Task: estimate the rev-vdW-DF2 result for SiHI2 adsorbed on the N(CH3)2-precovered Si-terminated NbSi2(10-12) surface (3.9 N(CH3)2/nm²) (surface cell area 1.53 nm²) (remark: the surface itself rearranges; a bond is so stretched that an adsorbate may be little more than its pieces; the layer rearranges into a higher form than its reference, and a lower one may exist; an adsorbed state may be short-lived).
Answer: internal Si-I bond length of the adsorbate 2.59 Å